Computed values

formula	symmetry	theory	energy of formation [eV/atom]	lab value
Sc3Ag4Zn4	Immm	r²SCAN	-0.24	-
Ca3CuAu	C2/m	r²SCAN	-0.38	-
La2RhSn2	C2/m	r²SCAN	-0.88	-
TlH2I3	C2/c	r2SCAN+rVV10	-0.20	-
Pt2HfGe	Cmcm	r²SCAN	-0.90	-
Ga2O3	R3m	r²SCAN	-2.00	Ga2O3 (monoclinic, C2/m): formation enthalpy = -1089.1 kJ/mol (298 K)
AgAu12Zn3	P4/mmm	r²SCAN	-0.11	-
CaYb2O4	Pnma	r²SCAN	-3.36	-
Ti5VNi4	Pmma	r²SCAN	-0.29	-
La5RuSn3	P63/mcm	r²SCAN	-0.72	-
YPd5Al7	Imm2	r²SCAN	-0.77	-
CaIn2	P63/mmc	r²SCAN	-0.59	-
Hf2Ir3Zn2	C2/m	r²SCAN	-0.72	-
Ba2CrUS6	C2/m	r²SCAN	-1.87	-
SrAu9Zn3	C2/m	r²SCAN	-0.34	-
C8H16Cu4I4S4	P4/n	r2SCAN+rVV10	-0.16	-